Compound, Symmetry, Case, Method, Remark, Result
amorphous InGaZnO4 (cooled at 270 K/ps), -, "O atom (bonded to 1 In, 1 Ga and 1 Zn; 3.73 Å from the defect) at interstitial H (charge -1; as a hydroxyl; nearest metals Zn at 2.5 Å, In at 2.5 Å, In at 2.7 Å, Zn at 2.7 Å and Zn at 2.8 Å)", LAK on r2SCAN geometries, "such values missed their lab check; a learned potential made the glass; the structure isn't a minimum in HSE06; it may ionize in a larger cell; metals trap two of the electrons, and in HSE06 such forms are almost never as stable as charge +1; includes a lasting rearrangement of the glass", ¹⁷O NMR quadrupolar coupling parameter C_Q 4.36 MHz
fluorine on oxygen's site in a stack of monoclinic ZrO2(010) sandwiched between TiN(001) electrodes with 5.5 more oxygen atoms per nm², -, "2.0 Å from the electrode's outer plane at interface 1, at a site bonded to 1 Ti + 2 Zr, 9.2×10¹³ per cm²", HSE06 hybrid DFT, one site in one model, "Bader charge transfer from defect to electrode, in electrons gained by the electrode 0.36; net Bader charge of the F atom -0.81 e"
gas-phase reaction W(CO)5(py) → W(CO)4(py) + CO, -, py: pyridine, ωB97M-V//PBE0-D3(BJ), this method missed its lab check, bond dissociation enthalpy at 298 K 166.2 kJ mol⁻¹; reaction free energy at 298 K and 1 bar 118 kJ mol⁻¹; reaction free energy at 500 K and 1 bar 83 kJ mol⁻¹; reaction free energy at 700 K and 1 bar 49 kJ mol⁻¹
amorphous indium-gallium oxide (3:1 In:Ga), -, "O atom (bonded to 4 In; 3.75 Å from the defect) at interstitial H (charge -1; as H on metal; nearest metals In at 1.8 Å, In at 1.9 Å, Ga at 2.8 Å, Ga at 3.0 Å and Ga at 3.7 Å)", LAK on r2SCAN geometries, such values missed their lab check; a learned potential made the glass; usually not the lowest form at this charge, ¹⁷O NMR quadrupolar coupling parameter C_Q 1.58 MHz
alpha-quartz SiO2, -, "O interstitial, charge 0, C1 symmetry, local vibrational mode: the 2nd highest of 2, mainly a stretch of Si-O, in a phonon gap", PBEsol at r2SCAN's lattice, "its lab check passed, but had no case like this; may lie within the host's longitudinal optical band", mode frequency (harmonic) 874 cm-1
"initially bare Cu(100), after adsorbing 11.8 I per nm²", -, "reaction 1/2 I2(g) → I(surface), 1.01 nm² cell", rev-vdW-DF2//r2SCAN+rVV10, "r2SCAN+rVV10 missed its lab check; a rebuilt layer, which a real surface needn't reach", "integral reaction energy at this coverage, averaged from zero coverage -1.07 eV; interval-averaged reaction energy (coverage from 7.9/nm² to the current coverage) -0.32 eV"
4H-SiC, -, "W interstitial defect, in the lowest form on its migration path", HSE06 hybrid DFT, a rival form or path lies close; not checked against measurements, relaxation volume ΔV_rel of the 0 charge state 14.7 Å^3
"In-Ga-Zn oxide (amorphous, 3:1:2 metal atomic ratio)", -, metal with a share of the trapped electrons at an O vacancy holding one H (charge -1; with two electrons trapped on metals), HSE06 on r2SCAN geometries, "such values missed their lab check, which had only other elements; a learned potential made the glass; most sites may ionize in a larger cell; some sites include a lasting rearrangement of the glass; most sites are probably less stable than at charge +1", "average absolute ¹¹⁵In quadrupole coupling constant C_Q over 16 sites occupied by In 275 MHz; lowest absolute value of C_Q(¹¹⁵In) across 16 sites occupied by indium 88 MHz; unsigned quadrupolar coupling C_Q of the ¹¹⁵In nucleus, greatest value among 16 sites where the species is In 432 MHz; SD (1σ) of abs(C_Q) for ¹¹⁵In over 16 In sites 100 MHz; site-averaged magnitude of C_Q for ¹¹⁵In coordinated to 3 O (6 sites) 339 MHz; site-averaged magnitude of C_Q for ¹¹⁵In coordinated to 4 O (4 sites) 277 MHz"
gas-phase proton-transfer reaction SiH(CH3)3 + HCl → SiHCl(CH3)2 + CH4, -, -, PBE0-D3(BJ)//ωB97X-D3(BJ), the same calculation in ωB97M-V missed its lab check on activation energies, "enthalpy of activation at 298 K (singlet pathway, from separated reactants) 133.0 kJ mol⁻¹"
polar Pca2₁ Hf0.5Zr0.5O2 containing Al on 6.25% of cation sites together with compensating O-site vacancies on 1.56% of O sites, -, "(001) film at -3% biaxial strain, one quasi-random Hf15Zr15Al2O63 cell, uniform polarization reversal with the polar and spacer layers swapping roles", r2SCAN meta-GGA, not checked against measurements, "transition-state energy for polarization switching, relative to the initial polar state 52.6 meV per formula unit; energy of the switched state referenced to the as-built state, dopants staying on the same sites 34.8 meV per formula unit; half of the polarisation reversal 2P_s along the c-axis 51.4 μC cm⁻²"
isolated neutral B–Ar atom pair, -, lowest electronic state found, scalar-relativistic r2SCAN, -, HOMO eigenvalue at an interatomic distance of 1.3 Å -3.56 eV; HOMO eigenvalue at an interatomic distance of 1.4 Å -3.57 eV; HOMO eigenvalue at an interatomic distance of 1.5 Å -3.59 eV; HOMO eigenvalue at an interatomic distance of 1.6 Å -3.62 eV; HOMO eigenvalue at an interatomic distance of 1.8 Å -3.72 eV; HOMO eigenvalue at an interatomic distance of 2 Å -3.87 eV
the reaction COOH* → CO* + OH* on Ir(211), -, -, rev-vdW-DF2, not checked against measurements, ΔE_rxn (species adsorbed separately) -1.00 eV
"e + CF2=CH → CF2C + H+ + 2e (dissociative ionization, gas phase)", -, "parent molecule: 2,2-difluorovinyl radical", PBE0-D3(BJ)//ωB97X-D3(BJ), not checked against measurements, thermochemical threshold at 0 K 18.21 eV
Al(N(CH3)2)Cl2 adsorbed at the (110) face of Al3Ta with Al termination, -, -, detailed balance with unit sticking on optB88-vdW//rev-vdW-DF2, the same calculation in rev-vdW-DF2 missed its lab check on binding energies, log10(k_des/s⁻¹) at 200 °C -10.1; log10(k_des/s⁻¹) at 300 °C -5.2; log10(k_des/s⁻¹) at 400 °C -1.7
LaPdAs, P63/mmc, r2SCAN structure, LAK + Boltzmann transport with a constant relaxation time, "the same calculation in r2SCAN missed its lab check on Hall coefficients for a constant mean free path; its Fermi surface is small, so slight doping could change this greatly; the mean Hall coefficient's sign depends on the scattering that is assumed; so anisotropic that a polycrystal's value can lie far from the mean", "ordinary Hall coefficient R_0 at 295 K in a weak field parallel to a (negative for electron-like carriers) 272 ×10⁻¹⁰ m³/C; ordinary part of the weak-field Hall coefficient at 295 K for H//c (R_H < 0 if electron-like) 230 ×10⁻¹⁰ m³/C; orientation-averaged normal Hall coefficient at 295 K (low field, negative for n-type conduction) 258 ×10⁻¹⁰ m³/C"
adsorbed CH3C(CH3)NH on Mo(321), -, -, rev-vdW-DF2, this method missed its lab check on binding energies, "adsorption Gibbs free energy ΔG_ads(T, p) at T = 200 °C and p = 10 Pa, harmonic approximation -1.03 eV; adsorption Gibbs free energy ΔG_ads(T, p) at T = 300 °C and p = 10 Pa, harmonic approximation -0.75 eV; adsorption Gibbs free energy ΔG_ads(T, p) at T = 400 °C and p = 10 Pa, harmonic approximation -0.48 eV"
gaseous MoMeF4, -, name: tetrafluoro(methyl)molybdenum, r2SCAN-D4//ωB97X-D3(BJ), not checked against measurements, vertical ionization energy 9.19 eV; vertical electron affinity (VEA) 1.54 eV; electron affinity (adiabatic) 2.47 eV; negative-ion vertical detachment energy 3.01 eV
wurtzite-type AlN with magnesium substituted on 25% and tin on 25% of the cation sites, -, "stress-free, one quasi-random Al24Mg12Sn12N48 cell, single domain", r2SCAN+rVV10, not checked against measurements, "piezoelectric coefficient e33 1.60 C/m²; piezoelectric coefficient e31 -0.62 C/m²; piezoelectric coefficient e15 -0.39 C/m²; effective thin-film piezoelectric coefficient e31,f -1.18 C/m²"
Ti-doped polar orthorhombic ZrO2 (Pca2₁) with Ti on 6.25% of cation sites, -, "(001) film at +3% biaxial strain, one quasi-random Zr30Ti2O64 cell, uniform polarization reversal with the polar and spacer layers swapping roles", r2SCAN+rVV10, -, V‡ per cation site 35.23 Å^3; theoretical electronic band gap (at the transition state) 3.52 eV
free-standing (001) slab of polar orthorhombic (Pca21) HfO2 with 6 cation layers, -, "polar axis c, with 3 H2O taken up on each face per 26 Å² cell, faces named by its polarization as cut", r2SCAN+rVV10, "not checked against measurements; the film left that phase as it relaxed, and what it became depends on the search", "interplanar spacing of cation planes 1 and 2, indexed from the surface the polarization points toward 2.296 Å; interplanar spacing of cation planes 2 and 3, indexed from the surface the polarization points toward 2.818 Å; interplanar spacing of cation planes 3 and 4, indexed from the surface the polarization points toward 2.296 Å; interplanar spacing of cation planes 4 and 5, indexed from the surface the polarization points toward 2.822 Å; interplanar spacing of cation planes 5 and 6, indexed from the surface the polarization points toward 2.307 Å"
HCO adsorbed at the (011) face of PtSi with Si termination (axis convention b < a < c), -, -, optB88-vdW//rev-vdW-DF2, the same calculation in rev-vdW-DF2 missed its lab check, "formation energy relative to CH4(g), H2O(g) and H2(g) 1.44 eV"
LuZn2, "Imma, orthorhombic", "r2SCAN structure, axes a < b < c", DFT (PBEsol), -, ballistic conductance per unit area across the (001) plane 0.486 ×10¹⁵ S/m²; ballistic conductance per unit area across the (100) plane 0.629 ×10¹⁵ S/m²; ballistic conductance per unit area across the (010) plane 0.566 ×10¹⁵ S/m²; ballistic conductance per unit area across the (110) plane 0.630 ×10¹⁵ S/m²; ballistic conductance per unit area across the (101) plane 0.608 ×10¹⁵ S/m²; ballistic conductance per unit area across the (011) plane 0.555 ×10¹⁵ S/m²
gaseous SnMe3Ph, -, name: trimethyl(phenyl)tin, ωB97M-V//ωB97X-D3(BJ), the ion is at best metastable, Sn 5p AO contribution to the excess-electron MO (optimized anion) 35 %; C 2p AO contribution to the excess-electron MO (optimized anion) 25 %; Sn 5s AO contribution to the excess-electron MO (optimized anion) 15 %; C 2s AO contribution to the excess-electron MO (optimized anion) 10 %; H 1s AO contribution to the excess-electron MO (optimized anion) 5 %; share of the attached electron's orbital in the relaxed anion not accounted for by the isolated atoms' occupied shells 10 %
gaseous Hf(NMe2)3(dmae), -, dmae: 2-dimethylaminoethoxo, PBE0-D3(BJ), -, "permanent dipole moment 3.79 D; ε_HOMO -5.25 eV; theoretical HOMO/LUMO gap, ΔE_H-L 4.90 eV; zero-point vibrational correction 1021.3 kJ mol⁻¹; standard molar entropy at 298 K 664 J/(mol K); harmonic vibrational frequency of the most intense IR band 991 cm-1"